Simulation summary

2H-niobium disulfide, carbon replacing sulfur (CS), 1 out of 16 by BEEF-vdW (remark: doubtful: it includes the strain energy of another functional's geometry) => substitution energy 2.5 eV